DFT results

Compound & Case & Theory & Remark & Decimal logarithm of the defect diffusivity in cm²/s for surface migration along [010] at 300 °C \\
\hline
the W vacancy on Si/W-terminated C11b WSi2(103) & ideal cut & RPBE + transition-state theory with r2SCAN vibrations & the same calculation in r2SCAN missed its lab check on pure metals' adatoms; a lower path may exist; may not be converged with the cell's size; uses lower magnetic states in which it wasn't relaxed; this ideal face wouldn't be stable in equilibrium & -26.4 \\